DFT results

When an O vacancy near the interface of monoclinic HfO2(001) on amorphous SiO2 (1.5 Å into the monoclinic HfO2 from interface 1) is calculated with DFT-r2SCAN (remark: one site in one model; one charge is only metastable; the same calculation in HSE06 missed its lab check), the CTL (0/-1) relative to the m-HfO$_{2}$ VBM is 4.62 eV and the CTL (-1/-2) relative to the m-HfO$_{2}$ VBM is 5.03 eV.